First-principles data

Crystal & Space group & Functional & Average volume per atom [Å³ per atom] \\
\hline
CeCo2As2 & I4/mmm & DFT (r2SCAN) & 16.6 \\